tetragonal ordered Sr0.8Ca0.2O (space group No. 87), neutral oxygen-site vacancy (VO), O-rich conditions; DFT (r2SCAN); E_f 6.9 eV